Computed values

crystal & system & theory & remark & core-level O 1s binding energy (from the vacuum level of the adsorbate-free surface, calibrated to one measured line) [eV] & core-level O 1s binding-energy shift (relative to the substrate's own line) [eV] \\
\hline
bare monoclinic HfO2(-111) & O atom (in C2H3O2; bonded to C, and to Hf of the surface; one of 2 alike) of reacted acetic acid (split into C2H3O2 (on Hf) and H (on O)), coverage 0.76 per nm² & PBEsol ΔSCF on r²SCAN+rVV10 geometries & its lab check passed, but had no case like this; other products may be lower & 537.33 & 1.68 \\